Simulation summary

Crystal  Space group  Case  Functional  Remark  Result
freestanding (201)-oriented antipolar Pbca HfO$_{2}$ thin film with a thickness of 8 cation layers  -  reference cell for hkl: 10.0 × 5.2 × 5.0 Å, adsorbate loading per face: 3 H$_{2}$O per 74 Å²  one-shot HSE06 on r2SCAN+rVV10 orbitals and geometries  not checked against measurements; sensitive to the arrangement of H; the k-mesh can miss a band edge  E$_{EA}$ from the bulk CB edge on the high-vacuum-level side of the film 1.99 eV; electron affinity χ of the lower-E$_{vac}$ face, referenced to the bulk conduction band minimum 1.63 eV
wurtzite AlN  P63mc  Mg on Al's site next to Zr on Al's site, charge -1, spin 1/2, about Cs symmetry, nucleus: Al with 4 N at 1.83 to 1.90 Å, 3.13 Å from the atom with the most spin, mean of 2 alike  HSE06  -  ²⁷Al quadrupolar coupling constant 3.60 MHz; asymmetry of the EFG tensor 0.55; Voronoi atomic spin population ρ 0.008 electrons; s-orbital spin population in the atom's PAW sphere 0.001 electrons; net p-electron spin within the atom's projector augmented-wave sphere 0.001 electrons
Si-doped wurtzite Zn$_{0.67}$Mg$_{0.33}$O with Si on 2.08% of cation sites and charge-compensating vacancies on 2.08% of cation sites  -  fully relaxed, one Zn$_{30}$Mg$_{16}$SiO$_{48}$ SQS, lowest unconstrained polarization switching pathway found for 48 f.u.  LDA  not checked against measurements  energy barrier for polarization reversal 40.7 meV per formula unit
interstitial O near the interface of amorphous HfO2 on amorphous InGaZnO4  -  0.7 Å into the amorphous InGaZnO4 from interface 1, bonded to 1 In + 1 O at charge +1, bonded to 1 Ga + 1 In + 1 Zn at charge -2, Fermi level at the VBM of amorphous InGaZnO4, against O2 molecules  HISS  one site in one model; includes a wider rearrangement of the stack; the defect moves or rebonds away from this site; not converged with the cell's size; its depth differs with its charge; not checked against measurements  formation energy of the -2 charge state 6.52 eV
B1 MgO  -  B$_{Mg}$–Sc$_{Mg}$ complex, charge -1, spin 1/2, about Cs symmetry, nucleus: Sc with 6 O at 2.05 to 2.41 Å and 1 B at 2.38 Å, part of the defect, 2.38 Å from the atom with the most spin  HSE06  transition-metal guests' couplings missed their lab check  smallest-magnitude principal value of the ⁴⁵Sc hyperfine tensor 8.87 MHz; ⁴⁵Sc A-tensor principal component of intermediate magnitude -11.5 MHz; principal ⁴⁵Sc hyperfine coupling constant (largest in magnitude) -23.9 MHz; ⁴⁵Sc hyperfine A$_{iso}$ (core-polarization term) -22.6 MHz
3R-MoS2  R3m  interstitial Ar  r2SCAN+rVV10 with HSE06 band edges  a lower state may be missing  stable dopant charge state q (the only one) 0.00 e
wurtzite GaN  No. 186  Ge$_{Ga}$–F$_{i}$ complex, charge +1, spin 1/2, about C1 symmetry, nucleus: Ga with 4 N at 1.94 to 2.00 Å, 1.94 Å from the atom with the most spin  HSE06  this charge is never the stable one; the isotropic part lacks core polarization  ⁶⁹Ga principal hyperfine coupling constant (smallest in magnitude) -73.8 MHz; ⁶⁹Ga principal hyperfine coupling constant (second largest in magnitude) -75.4 MHz; largest-magnitude principal value of the ⁶⁹Ga hyperfine tensor -80.1 MHz
O interstitial near the amorphous ZrO$_{2}$/amorphous Al$_{2}$O$_{3}$ interface  -  d = 0.2 Å from interface 2 (a-Al$_{2}$O$_{3}$ side), Al_1O_1Zr_2 neighbour shell at q = 0, Al_2Zr_1 at q = -2  HSE06  one site in one model; a metastable level; the defect moves or rebonds away from this site; not converged with the cell's size; its depth differs with its charge; this method missed its lab check  -1/-2 CTL referenced to the VBM of amorphous ZrO$_{2}$ 1.60 eV; E$_{C}$ − E$_{t}$ (-1/-2, a-ZrO$_{2}$) 3.47 eV; -1/-2 CTL referenced to the VBM of amorphous Al$_{2}$O$_{3}$ 1.21 eV; E$_{C}$ − E$_{t}$ (-1/-2, a-Al$_{2}$O$_{3}$) 4.23 eV
surface step TaCl$_{5}$* + Al* → TaCl$_{4}$* + AlCl* on the Al-terminated Al$_{3}$Ta(110) surface carrying 17.2 preadsorbed Al per nm²  -  simulation cell of 1.4 nm² in the surface plane  RPBE//rev-vdW-DF2  an adsorbed state may be short-lived  activation energy E$_{a}$ (reference: reactants adsorbed separately) 0.18 eV
Ni(cyclo[C(CHCH3)CHCHCHCH])(EtCp) adsorbed on Ni/Si-terminated NiSi(010) (axes b < a < c)  -  -  r2SCAN+rVV10//rev-vdW-DF2  the same calculation in rev-vdW-DF2 missed its lab check; an adsorbate's ring lies on the surface, and has nearly left its metal  formation energy w.r.t. Ni(s) + CH$_{4}$(g) + H$_{2}$(g) 13.06 eV
surface decomposition of AlH(CH$_{2}$CHCH$_{2}$)* to Al(CH$_{2}$CHCH$_{2}$)* + H* on the Al termination of NiAl(100)  -  -  RPBE//rev-vdW-DF2  -  E$_{TS}$ − E$_{IS}$, with the adsorbed reactant as initial state 0.27 eV
aqueous conversion of [Ba(C3H3O4)(H2O)8]⁺ (capped square antiprismatic, singlet, ligand bound by 1 carboxyl O, protonated at carboxyl O) to [Ba(C3H3O4)(H2O)7]⁺ (dodecahedral, singlet, ligand bound by 1 carboxyl O, protonated at carboxyl O)  -  balanced by liquid water; ligand, in any protonation state: malonate  PBE0-D3(BJ)/SMD//B3LYP-D4 with no outer waters  not checked against measurements  Gibbs energy change under standard-state conditions at 25 °C -8.8 kJ/mol
β-Si$_{3}$N$_{4}$(0001) (NH$_{2}$: 6.0 nm⁻², NH: 6.0 nm⁻²)  -  etch step (*N)HfF3 + HF(g) + H2O(g) → *NH + HfF4(g) + H2O(g) (HF breaking the last Hf-N back bond, with H2O as the proton's relay; once the site has reacted with 2 HF; Hf in place of the reacting Si atom; the site also has a dative bond to *NH2), periodic slab with a lateral area of 1.50 nm²  r2SCAN+rVV10  -  new N-H bond length in the product 1.01 Å
clean Si$_{0.5}$Ge$_{0.5}$(100)-p(2×2) with buckled dimers  -  C atom (in C5MoO5; bonded to O and Mo; one of 5 alike) of reacted Mo(CO)6 (split into C5MoO5 (on Ge and Si) and CO (on Si)), adsorbed at an areal density of 0.82/nm²  r2SCAN on r2SCAN+rVV10 geometries  one random arrangement of the alloy; other products may be lower; less sure, as electrons probably drifted into a level that the hole pulls down  net Bader charge of the core-ionized carbon atom, core-hole charge included 0.31 e; ΔN$_{Bader}$ of the adsorbate (core-hole state minus ground state, overestimates charge transfer) 0.46
amorphous In-Ga-Zn oxide (In:Ga:Zn = 1:2:1)  -  In atom (neighbours O at 2.06, 2.09, 2.20 and 2.28 Å; H at 1.78 Å; nearest metal Ga at 3.04 Å; 1.78 Å from the defect) at an O vacancy with one H 3.9 Å away (charge -1; as H on metal; the missing O was bonded to 1 In and 2 Ga; the metals nearest to the vacant site are In at 1.4 Å, Ga at 1.7 Å, Zn at 2.2 Å, Ga at 2.8 Å and Zn at 3.6 Å)  HSE06 on r2SCAN geometries  such values missed their lab check, which had only other elements; a learned potential made the glass; metals trap two of the electrons, and in HSE06 such forms are almost never as stable as charge +1  ¹¹⁵In quadrupole coupling C_Q (eQV_zz/h) -355 MHz; asymmetry η$_{Q}$ of the quadrupole coupling tensor 0.87
low-cristobalite SiO$_{2}$(101) with 4.9 single silanol groups per square nanometre  -  reaction O-SiH2I* + H2O → O-SiH2(OH)* + HI (co-reactant's ligand exchange; following O-H* + SiH2I2 → O-SiH2I* + HI; the grafted Si is bonded to one O of the surface), 1.63 nm² slab cell  transition-state theory on ωB97M-V//r2SCAN+rVV10  r2SCAN+rVV10 missed its lab check on barriers  log10(k/s⁻¹) from the adsorbed state at 300 °C 6.5; log10(k/s⁻¹) from the adsorbed state at 400 °C 7.3
WN  No. 221  Sb$_{W}$, chemical potentials bounded by the elemental phases or spontaneous vacancy formation, competing compounds not considered  optB86b-vdW on r2SCAN geometries  not checked against measurements  solution energy of Sb under W-rich conditions, relative to bulk Sb 4.97 eV; solution energy of Sb under N-rich conditions, relative to bulk Sb 3.89 eV
InN  No. 186  wurtzite, uniaxial tension along [2$\bar{1}$$\bar{1}$0], all other stress components relaxed  r2SCAN  -  stiffness of the softest long-wavelength acoustic mode at a tensile strain of 17.5% 14.6 GPa
Nb$_{2}$N  No. 162  Be$_{N}$, most stable of the symmetry-inequivalent sites  optB86b-vdW on r2SCAN geometries  not checked against measurements  defect formation energy of dissolved Be, chemical potentials set by bulk Be and N$_{2}$ 4.17 eV
(2×1)-reconstructed Si(100) surface with each dimer capped by one NH$_{2}$ and one H and all NH$_{2}$ on the same side of the row  -  band of the Si-N stretch of NH2 bonded to Si (2 modes per cell) at the reacting site after the step N-H* + SiMe3(NMe2) → N-SiMe3* + HNMe2, lateral cell size 1.2 nm²  rev-vdW-DF2  the product may have lower forms  d$_{avg}$ of the bonds involved in the stretching mode 1.767 Å
freestanding (100)-oriented antipolar Pbca Hf$_{0.5}$Zr$_{0.5}$O$_{2}$ thin film with a thickness of 6 cation layers  -  indices in the a, b, c = 10.0, 5.2, 5.1 Å setting, Hf/Zr alternating plane by plane, after adsorption of 2 NH$_{3}$ per side per 27 Å² cell  r2SCAN+rVV10  not checked against measurements; sensitive to the arrangement of H  size of the vacuum-level shift from one face to the other 0.00 eV
gaseous PH2(OMe)  -  name: methoxyphosphine  binary-encounter-Bethe (BEB) theory on G0W0 levels//ωB97X-D3(BJ)  not checked against measurements  electron kinetic energy at the ionisation cross-section peak (E$_{peak}$) 74 eV
the gas-phase ligand exchange RuCl2(CO)3 + Al(CH3)3 → Ru(CH3)Cl(CO)3 + Al(CH3)2Cl  -  -  transition-state theory with Eckart tunneling on r2SCAN-D4//ωB97X-D3(BJ) (ωB97X-V for some structures)  not checked against measurements; in ωB97M-V at 300 °C it's limited by collisions, so only an upper bound; overstated, as the saddle lies below the reactants; the pair may be trapped as a complex  log10 of the high-pressure-limit rate constant (cm³ molecule⁻¹ s⁻¹) at 100 °C -9.5; log10 of the high-pressure-limit rate constant (cm³ molecule⁻¹ s⁻¹) at 200 °C -9.5; log10 of the high-pressure-limit rate constant (cm³ molecule⁻¹ s⁻¹) at 300 °C -9.5; log10 of the high-pressure-limit rate constant (cm³ molecule⁻¹ s⁻¹) at 400 °C -9.7
rock-salt SrO with 2 Mg for Sr in 16 formula units  -  one quasi-random cell, stress-free, space group Cm, pseudocubic axes a ≤ b ≤ c  r2SCAN+rVV10  not checked against measurements; includes local shifts around the defects  mean Sr polar displacement ⟨u$_{a}$⟩ 0.015 Å; average polar displacement of Sr along b 0.036 Å; average Sr polar off-centering along c 0.036 Å; ionic polarisation using formal charges 9.6 μC cm⁻²